We ran hybrid DFT (HSE06) on Mg₆SSe₅ [C2/m, monoclinic] and found that its E_form is -1.43 eV/atom. When AlCsN₅Si₂W [P3, trigonal] is calculated with r2SCAN+rVV10, the V/N is 18.1 Å^3/atom.